| crystal | symmetry | method | result | lab value |
|---|---|---|---|---|
| titanium molybdenum gold nitride Ti₂Mo₂Au₆N₃ | R3̄m | DFT (r2SCAN) | D_calc 14.02 g/cc; energy above the convex hull of competing phases 47 meV atom⁻¹; crystal binding energy relative to isolated atoms 4.91 eV/atom; DOS at EF 0.41 per eV per atom | - |
| FeNiPt₂ intermetallic | P4/mmm | DFT (r2SCAN) | D_calc 15.49 g/cc; energy above the convex hull of competing phases -25 meV atom⁻¹; crystal binding energy relative to isolated atoms 5.47 eV/atom; DOS at EF 0.54 per eV per atom | density = 15.39 g/cm³ (ferronickelplatinum, calculated from X-ray cell) |
| VCr₂C₂H | P3̄m1 | DFT-PBEsol | D_calc 6.34 g/cc; energy above the convex hull of competing phases 11 meV atom⁻¹; DOS at EF 0.56 per eV per atom | - |
| rubidium lanthanum iridium silicide RbLaIr₄Si₄ | P4/mmm | DFT (r2SCAN) | D_calc 9.14 g/cc; crystal binding energy relative to isolated atoms 5.99 eV/atom; DOS at EF 0.385 per eV per atom | - |
| Ge₃SiO₈ | P4̄ | DFT (r2SCAN) | D_calc 3.32 g/cc; crystal binding energy relative to isolated atoms 5.31 eV/atom | - |
| thallium copper sulfide TlCu₄S₃ | P4/mmm | DFT (r2SCAN) | D_calc 6.59 g/cc; energy above the convex hull of competing phases 6 meV atom⁻¹; crystal binding energy relative to isolated atoms 3.61 eV/atom; DOS at EF 0.45 per eV per atom | - |
| zinc tin telluride Zn₁₉SnTe₂₀ | I4̄ | r2SCAN+rVV10 | D_calc 5.62 g/cc; energy above the convex hull of competing phases 35 meV atom⁻¹; crystal binding energy relative to isolated atoms 2.60 eV/atom | - |
| scandium selenide Sc₂Se₃ | Ia3̄ | r2SCAN+rVV10 | D_calc 4.45 g/cc; energy above the convex hull of competing phases 59 meV atom⁻¹; crystal binding energy relative to isolated atoms 5.21 eV/atom | Sc2Se3 (Fddd): cohesive energy = 4.91 eV per atom (heats of formation); Sc2Se3 (Sc2S3 type, orthorhombic, Fddd): density = 4.55 g/cm³ (298 K) |